Computed values

When CdHg5S4Se2 (space group P1, no. 1) is calculated with rVV10, the electron effective mass is 0.65 m0. We ran PET-MAD-S 1.6 (machine-learned potential) on Na2CdSnBr6 (space group R3) and found that its formation energy is -1.37 eV per atom.